Computed values

reaction Ru(chd)(CO)2* → Ru(chd)(CO)* + CO* on Ru(10-11), chd: 1,3-cyclohexadiene; RPBE//rev-vdW-DF2 (remark: this method puts whole depositions too far uphill); ΔE_rxn (species adsorbed separately) -0.23 eV
the reaction MoHCp2* → MoH(Cp)* + (Cp)* on Mo(110); rev-vdW-DF2 (remark: this method puts whole depositions too far uphill); ΔE_rxn (species adsorbed separately) -0.28 eV